{"compound": "HfO2", "system": "Au migration by the interstitial mechanism, polar orthorhombic, charge +3", "method": "HSE06", "remark": "In earlier runs, with structures that HSE06 relaxed itself, its barrier was 2.27 eV, so r2SCAN's may not suit this or the later methods; this method missed its lab check", "migration barrier (along [0 0 1]) [eV]": 2.12}